First-principles data

Ca2 Mn1 O6 Rh1 (space group P21/m); r2SCAN+U; magnetization: 0.21 T; spin polarisation at the Fermi level: 100 %